Simulation summary

rev-vdW-DF2 gives an ordered monolayer of the carboxylic acid C13H26O2 (R-COOH → RCOO* + ½ H2, R = dodecyl) on bare Ni(111) (3.85 molecules per nm², 1 per cell) (remark: this kind of calculation missed its lab check; such tilts were far too large) a tilt of the tails from the surface normal of 48 degrees. rev-vdW-DF2 gives an ordered monolayer of the sulfonic acid C10H5F17O3S (R-SO3H → RSO3* + H*, R = 1H,1H,2H,2H-perfluorodecyl, H* on a surface anion) on clean rutile TiO₂ (110) surface (Γ = 2.61 molecules nm⁻², 1/cell) (remark: this kind of calculation missed its lab check; sensitive to the slab's thickness; such tilts were far too large) a tilt of the tails from the surface normal of 47 degrees. rev-vdW-DF2 predicts that an ordered monolayer of the carboxylic acid C5H10O2 (R-COOH → RCOO* + H*, R = butyl, H* on a surface anion) on clean rutile SnO₂ (110) surface (Γ = 2.33 molecules nm⁻², 1/cell) (remark: this kind of calculation missed its lab check; sensitive to the slab's thickness; such tilts were far too large) has a tilt of the tails from the surface normal of 85 degrees. rev-vdW-DF2 predicts that an ordered monolayer of the carboxylic acid C12H22O2 (R-COOH → RCOO* + H*, R = undec-10-enyl, H* on a surface anion) on clean monoclinic HfO₂(001) (Γ = 3.79 molecules nm⁻², 1/cell) (remark: this kind of calculation missed its lab check; such tilts were far too large; includes a rearrangement of the surface) has a tilt of the tails from the surface normal of 48 degrees. rev-vdW-DF2 predicts that an ordered monolayer of the phosphonic acid C7H9O3P (R-PO(OH)2 → RPO3H* + ½ H2, R = benzyl) on bare (111)-oriented platinum surface (Γ = 3.75 molecules nm⁻², 1/cell) (remark: this kind of calculation missed its lab check; such tilts were far too large; includes a rearrangement of the surface) has a tilt of the tails from the surface normal of 64 degrees.